DFT results

Compound  Case  Functional  Shortest bond length C-F [Å]  Longest bond length C-F [Å]  Bond length C-C [Å]  Height above the adsorbate-free surface's top heavy atom [Å]
clean InP(110) surface  C atom (bonded to 3 F and C; one of 2 alike) of intact adsorbed hexafluoroacetylacetone (enol), adsorbate coverage of 0.68 per nm²  r²SCAN+rVV10  1.33  1.37  1.52  2.4
adsorbate-free Al(111)  C atom (bonded to 3 F and C; one of 2 alike) of intact adsorbed hexafluoroacetylacetone (enol), adsorbate coverage of 0.91 per nm²  r²SCAN+rVV10  1.34  1.36  1.51  3.9